DFT results

## BaSbAs (P21/m)
r²SCAN results
remark: doubtful
density of states within about 0.2 eV of the Fermi level: 0.268 states/eV per atom